First-principles data

## N adatom on clean RuAl(110), surface concentration 1.00E14 cm-2
rev-vdW-DF2 results
shortest interfacial N-Ru bond, adsorbate N to substrate Ru: 1.86 Å

## NH(ads) on clean Ru(0001), adsorbed without dissociation, 0.99/nm²
rev-vdW-DF2 results
shortest interfacial N-Ru bond, adsorbate N to substrate Ru: 2.01 Å